Simulation summary

GGA-PBEsol gives Cl at the (11-22)[1-100] symmetric tilt grain boundary in hcp Ru (1.06 solute atoms per nm²) (remark: the same calculation in r2SCAN missed its lab check) a segregation energy from its most stable site in bulk Ru (negative if bound) (most stable site) of -0.88 eV.